compound  system  functional  remark  length of the new Br-Hf bond in the product [Å]
HfO2(-111) (monoclinic, fluorinated surface, 18.3 F/nm²)  ligand transfer F* + BBr3 → Br* + BFBr2, which hands Br to a top Hf atom (originally bonded to 5 F and 3 O), cell area 1.31 nm²  r2SCAN+rVV10  a surface atom is also pulled from its site; the product has a lower form; the starting site has a lower form; the surface is metastable, as it has a lower form  2.44